Simulation summary

With r2SCAN+rVV10, we obtain for a neutral Al vacancy (site 2 of 4) in TiCoAl4 (Amm2) (36-atom cell) a density of states within about 0.4 eV of the Fermi level of 0.553 states/eV per atom.

With PBEsol+U, we obtain for hexagonal TiLaGe3 (P63/mmc) a density of states within about 0.4 eV of the Fermi level of 0.320 states/eV per atom.

With GGA-PBEsol, we obtain for monoclinic WSc6Si7 (C2) (middle pair) (remark: doubtful: the average over energy may be far from the value at the Fermi level itself, and can even change the other way) a density of states within about 0.4 eV of the Fermi level of 0.517 states/eV per atom.

With r²SCAN, we obtain for a vanadium-for-Hf substitution (site 1 of 2) in rhombohedral WTa2HfC4 (R3m) (25% V) a density of states within about 0.4 eV of the Fermi level of 0.329 states/eV per atom.

With r²SCAN, we obtain for PdAu2Zn5 (C2/m) a density of states within about 0.4 eV of the Fermi level of 0.222 states/eV per atom.

Calculations on a W-for-Hf substitution in tetragonal Ga2TiHf (P4/mmm) (1 in 8) with SCAN+rVV10 yield a density of states within about 0.4 eV of the Fermi level of 0.566 states/eV per atom.

Calculations on TaWS2Te2 (P-6m2) with rVV10 (remark: doubtful: a reported test of magnetic order or of stability may not show what is said of it) yield a density of states within about 0.4 eV of the Fermi level of 0.677 states/eV per atom.

Calculations on monoclinic Ti3CN2 (P21/m) with rev-vdW-DF2 yield a density of states within about 0.4 eV of the Fermi level of 0.365 states/eV per atom.

With HSE, we obtain for tetragonal Pt2CaO4 (P42/mmc) a density of states within about 0.4 eV of the Fermi level of 0.443 states/eV per atom.

Calculations on a neutral La monovacancy (3-fold site) in orthorhombic La5Si2Te (Fmmm) (32-atom cell) with vdW-DF-cx yield a density of states within about 0.4 eV of the Fermi level of 1.020 states/eV per atom.

Calculations on the neutral Se self-interstitial in tetragonal Pd5Se8 (I-4m2) (26-atom cell) with GGA-PBEsol yield a density of states within about 0.4 eV of the Fermi level of 0.440 states/eV per atom.

Calculations on a neutral Al-on-Au antisite in hexagonal AlAuHf (P-6m2) (36-atom cell) with HSE yield a density of states within about 0.4 eV of the Fermi level of 0.354 states/eV per atom.

Calculations on a neutral Pd monovacancy (site 2 of 5) in tetragonal Pd12Sc3Sb (P4/mmm) (32-atom cell) with r2SCAN+D3(BJ)-ATM+SOC yield a density of states within about 0.4 eV of the Fermi level of 0.442 states/eV per atom.

With MVS, we obtain for tetragonal GaPd4Ba2Sb3 (P-4m2) a density of states within about 0.4 eV of the Fermi level of 0.518 states/eV per atom.

Calculations on monoclinic Zr5YN6 (C2/m) with DFT-LDA yield a density of states within about 0.4 eV of the Fermi level of 0.292 states/eV per atom.

Calculations on a Zr-for-Al substitution (site 2 of 2) in D022 vanadium trialuminide (16.7% Zr) with GGA-PBEsol yield a density of states within about 0.4 eV of the Fermi level of 0.650 states/eV per atom.

Calculations on a Ga-for-Si substitution in triclinic Y6Si2SbTe3 (P-1) (1 in 6) with GGA-PBEsol yield a density of states within about 0.4 eV of the Fermi level of 0.287 states/eV per atom.

Calculations on a neutral Ga-on-As antisite in monoclinic Ga4N3As (Pm) (32-atom cell) with GGA-PBEsol yield a density of states within about 0.4 eV of the Fermi level of 0.082 states/eV per atom.

With r²SCAN, we obtain for a Fe-for-Ni substitution in tetragonal Ni2MgP2 (I4/mmm) (1 in 10) a density of states within about 0.4 eV of the Fermi level of 0.443 states/eV per atom.

Calculations on Zn2In3 (P63/mmc) with HISS yield a density of states within about 0.4 eV of the Fermi level of 0.316 states/eV per atom.

Calculations on a S-for-As substitution (site 6 of 8) in monoclinic Al3InB4As8 (Cm) (1 in 24) with TM yield a density of states within about 0.4 eV of the Fermi level of 0.124 states/eV per atom.

Calculations on a neutral Fe-on-Al antisite in tetragonal AlFe2Ge (P4/mmm) (32-atom cell) with MS-B86bl yield a density of states within about 0.4 eV of the Fermi level of 0.721 states/eV per atom, a spin polarisation near the Fermi level of 0.96 % and a largest spin moment on one atom of 2.370 μB.

With r²SCAN, we obtain for a Sb-for-P substitution in B8 aluminum phosphide (1 in 18) a density of states within about 0.4 eV of the Fermi level of 0.168 states/eV per atom.

With DFT-LDA, we obtain for neutral Cu in an interstitial position in trigonal In3As2Sb (P-3m1) (24-atom cell) a density of states within about 0.4 eV of the Fermi level of 0.440 states/eV per atom.

With MS-B86bl, we obtain for a neutral Pt-on-Pd antisite in cubic Pd3PtFe12 (Im-3m) (32-atom cell) a density of states within about 0.4 eV of the Fermi level of 0.927 states/eV per atom, a spin polarisation near the Fermi level of -65.85 %, a net spin moment of the cell of 69.98 μB and a largest spin moment on one atom of 2.821 μB.

With MVS, we obtain for rock salt cobalt(II) oxide a density of states within about 0.4 eV of the Fermi level of 1.224 states/eV per atom, a spin polarisation near the Fermi level of -99.34 % and a largest spin moment on one atom of 2.720 μB. Experiment gives it an ordered moment of 3.8 μB (rock salt, for Co).

With GGA-PBEsol, we obtain for P substituting for N in Zr2InN (P21/m) (1 in 8) a density of states within about 0.4 eV of the Fermi level of 0.525 states/eV per atom.

Calculations on a neutral In-on-Au antisite (8-fold site) in trigonal In2Zn2Au4Ca3 (P-3m1) (33-atom cell) with SG4 yield a density of states within about 0.4 eV of the Fermi level of 0.478 states/eV per atom.

With HSE12, we obtain for an Al-for-Zn substitution in tetragonal Ni2ZnSe4 (I41/amd) (1 in 4) a density of states within about 0.4 eV of the Fermi level of 0.427 states/eV per atom.

With HSE, we obtain for F substituting for Cl (site 4 of 4) in W2NCl8 (P-1) (1 in 24) a density of states within about 0.4 eV of the Fermi level of 0.248 states/eV per atom.

Calculations on a W-for-Sc substitution (15-fold site) in monoclinic CuSc2Ge2 (C2/m) (1 in 12) with GGA-PBEsol yield a density of states within about 0.4 eV of the Fermi level of 0.499 states/eV per atom.

With r²SCAN, we obtain for tetragonal GaIn2Al2Pt (P-4m2) a density of states within about 0.4 eV of the Fermi level of 0.283 states/eV per atom, a shear modulus (Hill average) of 28.35 GPa, a Young's modulus (Hill average) of 76.40 GPa, an energy of mixing from PtAl4Ga and PtIn4Ga in the P4/mmm structure of 73.81 meV/atom, a Poisson's ratio (Hill average) of 0.347 and a longitudinal speed of sound in a polycrystal of 4.034 km/s.